Computed values

compound & symmetry & method & refractive index n (λ → ∞) & optical permittivity ε_opt & n(589 nm) & long-wavelength birefringence & birefringence (λ = 589 nm) & Abbe number \\
\hline
MgZn2Cl6 & Ibam & r2SCAN+rVV10 shifted to the HSE06 gap & 1.66 & 2.77 & 1.69 & 0.023 & 0.024 & 45 \\
Na2SrNpO4 & P2/m & r2SCAN shifted to the HSE06 gap & 1.82 & 3.32 & 1.86 & 0.126 & 0.149 & 28 \\